PBEsol gives Pt3PdSi2Ge2 (space group P1) (2 + 2 superlattice) a density of states within about 0.4 eV of the Fermi level of 0.282 states/eV per atom.

PBE gives MoWB4 (space group P-3m1) (4 + 4 superlattice) a density of states within about 0.4 eV of the Fermi level of 0.289 states/eV per atom.

revPBE predicts that CoNiSi2Ge2 (space group P4/mmm) (2 + 2 superlattice) has a density of states within about 0.4 eV of the Fermi level of 0.298 states/eV per atom.

LDA predicts that tetragonal RuCr2NbC2 (space group P4mm, #99) has a density of states within about 0.4 eV of the Fermi level of 0.769 states/eV per atom, a spin polarisation near the Fermi level of -6.52 % and a largest spin moment on one atom of 0.376 μB.

SCAN predicts that orthorhombic PbSnSi4Ge6 (space group Pmm2, #25) (1/1 SL) has a density of states within about 0.4 eV of the Fermi level of 0.046 states/eV per atom.

PBEsol gives monoclinic AlGa3N2Sb2 (space group Cm, #8) a density of states within about 0.4 eV of the Fermi level of 0.218 states/eV per atom.

r2SCAN gives trigonal WMoTi2Se2S2 (space group P3m1, #156) (1/1 SL) a density of states within about 0.4 eV of the Fermi level of 0.694 states/eV per atom.

LDA predicts that orthorhombic NiPdGeSi (space group Pmm2, #25) has a density of states within about 0.4 eV of the Fermi level of 0.315 states/eV per atom.

revTPSS predicts that ThPSe (space group P4/nmm) (remark: doubtful: the cells may differ in a second way, such as a distortion that only some of them made, so their differences needn't come from the stated change) has a density of states within about 0.4 eV of the Fermi level of 0.286 states/eV per atom.

WC predicts that monoclinic SnInAg2 (space group P2/m, #10) (1/1 SL) has a density of states within about 0.4 eV of the Fermi level of 0.337 states/eV per atom.

LDA gives orthorhombic Mo6WNb (space group Pmmm, #47) (1/1 SL) a density of states within about 0.4 eV of the Fermi level of 0.551 states/eV per atom.

r2SCAN gives Ti2Mo2CN3 (space group P3m1) (remark: doubtful) a density of states within about 0.4 eV of the Fermi level of 0.409 states/eV per atom, a spin polarisation near the Fermi level of -21.85 % and a largest spin moment on one atom of 0.565 μB.